Calculated properties

Calculations on Al₁₀Si₁₅O₄₄ (P1, No. 1) with HSE06 yield a volume per atom of 15 Å³ per atom.

With r²SCAN, we obtain for Sc2FePt (Fm-3m) a volume per atom of 17 Å³ per atom.

With r2SCAN+rVV10, we obtain for Ca₂YP (P4/nmm, No. 129) a volume per atom of 33 Å³ per atom.

With r²SCAN, we obtain for TiNi₂Si₂Bi (Pmn2₁, No. 31) a volume per atom of 16 Å³ per atom.